PBE0-D3(BJ)/SMD//B3LYP-D4 with no outer waters and a literature proton hydration energy gives H₂O uptake by the [GeCl₃(OH)₂]⁻ anion in aqueous solution yielding the [GeCl₃(OH)₃]²⁻ dianion and H⁺ (remark: the same calculation in ωB97M-V/SMD missed its lab check; the method's mean absolute error on like measurements is 4.1 log units) a pKa at 25 °C of 14.7.